[DFT (r2SCAN)] Cu₆ZnMg₂Ba₃ (C2/m, No. 12): average nearest-neighbor distance around Mg (CN = 6) = 2.644 Å, average nearest-neighbor distance around Zn (CN = 6) = 2.515 Å
[DFT (r2SCAN)] Rh₄CdMg₃Ge₂ (Cm, No. 8): average nearest-neighbor distance around Mg (CN = 6) = 2.819 Å, average nearest-neighbor distance around Cd (CN = 6) = 2.822 Å